Calculated properties

crystal & case & functional & remark & result \\
\hline
adsorbate-free Ru(0001) & C atom (bonded to 2 H and 2 C; one of 2 alike) of intact adsorbed BuNH2, adsorbed at a surface density of 0.99 × 10¹⁴ per cm² & r2SCAN ΔSCF on r2SCAN+rVV10 geometries & not checked against measurements & core-level C 1s binding-energy shift (relative to C bonded to 2 H and 2 C in gaseous BuNH2, a mean over 2 such atoms, after adding the adsorbate-free surface's work function) -0.62 eV; initial-state part of the C 1s shift (relative to C bonded to 2 H and 2 C in gaseous BuNH2, a mean over 2 such atoms, after adding the adsorbate-free surface's work function) 1.55 eV; final-state (screening) part of the C 1s shift (relative to C bonded to 2 H and 2 C in gaseous BuNH2, a mean over 2 such atoms, after adding the adsorbate-free surface's work function) -2.17 eV \\
SiO2 on the polar faces of 4H-SiC & C atom (bonded to 1 F at 1.42 Å and 3 Si at 1.87 to 1.89 Å; bonded to the added F; 0.9 Å into the 4H-SiC from the interface at the C face (000-1) of 4H-SiC) at a C dangling bond (backed by three Si) with added F (charge 0; 0.2 Å into the 4H-SiC from the interface at the C face (000-1) of 4H-SiC) in a stack & r2SCAN ΔSCF on HSE06 geometries & atoms' shifts narrowly missed their lab check; one small model of the interface & core-level C 1s binding-energy shift (relative to the mean line inside the 4H-SiC without the defect) 2.09 eV \\
bare, distorted (100) surface of cubic TaN & C atom (bonded to 2 O, and to N and 2 Ta of the surface) of intact adsorbed CO2, adsorbed at a surface density of 0.65 × 10¹⁴ per cm² & r2SCAN ΔSCF on r2SCAN+rVV10 geometries & not checked against measurements; the thin slab distorts; the surface is metastable, as it has a lower form; the slab is probably too thin, so it may be 0.4 eV off; a bond of the surface opens & core-level C 1s binding-energy shift (relative to C bonded to 2 O in gaseous CO2, after adding the adsorbate-free surface's work function) -7.34 eV; initial-state part of the C 1s shift (relative to C bonded to 2 O in gaseous CO2, after adding the adsorbate-free surface's work function) -2.07 eV; final-state (screening) part of the C 1s shift (relative to C bonded to 2 O in gaseous CO2, after adding the adsorbate-free surface's work function) -5.27 eV \\
non-crystalline Al2O3 carrying 7.2 OH per nm² of surface & C atom (in a molecule with no bond to the surface; bonded to H, 2 C and Mo; one of 12 alike) of intact adsorbed Mo(C6H6)2, adsorbed at a surface density of 0.90 × 10¹⁴ per cm² & r2SCAN ΔSCF on r2SCAN+rVV10 geometries & not checked against measurements; one small patch, and a learned potential made the glass; the surface is metastable, as it has a lower form & core-level C 1s binding-energy shift (relative to C bonded to H, 2 C and Mo in gaseous Mo(C6H6)2) -0.70 eV; initial-state part of the C 1s shift (relative to C bonded to H, 2 C and Mo in gaseous Mo(C6H6)2) 0.12 eV; final-state (screening) part of the C 1s shift (relative to C bonded to H, 2 C and Mo in gaseous Mo(C6H6)2) -0.82 eV \\